First-principles data

## reaction (EtCp)* → cyclo[C(CHCH3)CHCHCHCH]* + H* on Si-terminated IrSi(011) (axes b < a < c)
optB88-vdW//rev-vdW-DF2 results
remark: the same calculation in rev-vdW-DF2 missed its lab check
activation energy from the adsorbed reactant: 0.49 eV

## the reaction CH3CH2CH2* → CH3CH2CH* + H* on Al-terminated Al3Ta(110)
rev-vdW-DF2 results
remark: this method missed its lab check
activation energy from the adsorbed reactant: 1.54 eV